Simulation summary

| formula | symmetry | method | permittivity at 633 nm (ε1) | permittivity at 633 nm (ε2) |
|---|---|---|---|---|
| In₂YLa | P4/mmm | r2SCAN meta-GGA | -5.5 | 24 |
| Sc4CSb2 | I4/mmm | r2SCAN meta-GGA | 6.5 | 8.3 |
| Zn₂MgCa₄ | R-3m | r2SCAN meta-GGA | -5.9 | 6.3 |
| CrHfAs₂ | P-3m1 | r2SCAN meta-GGA | 1.5 | 12 |
| Er2Au2In | P4/mbm | r2SCAN meta-GGA | -9.9 | 16 |
| Al₃Ga₄CuLa₂ | P-4m2 | r2SCAN meta-GGA | -1.2 | 31 |
| AlW₆Si | Pm-3 | r2SCAN meta-GGA | 12 | 28 |
| Ni₂Y₄C₅ | Pmm2 | r2SCAN meta-GGA | 4.0 | 15 |
| Zn₂Pd₃Mg | P4/mmm | r2SCAN meta-GGA | -7.6 | 11 |
| RuWSc₂C₃ | Cm | r2SCAN meta-GGA | 1.5 | 20 |
| LaAu2Si2 | I4/mmm | r2SCAN meta-GGA | 7.3 | 19 |
| GaCu | P6/mmm | r2SCAN meta-GGA | -12 | 24 |
| Ti3Ni3Rh | P63/m | r2SCAN meta-GGA | 9.0 | 31 |
| IrCaSb₂ | P4/nmm | r2SCAN meta-GGA | -3.7 | 13 |
| PbFCl-type europium(III) oxychloride | - | r2SCAN meta-GGA | 4.3 | 1.2 |
| CoV | Pm-3m | r2SCAN meta-GGA | 20 | 31 |